Computed values

Zn<sub>3</sub>CuBa (space group I4mm) | r2SCAN-L | DOS within ~0.2 eV of E<sub>F</sub> 0.645 states/eV per atom
Nb<sub>2</sub>SrCa<sub>3</sub>O<sub>9</sub> (space group P-3m1) | r2SCAN+D3(BJ) | conduction-band effective mass 0.74 m_e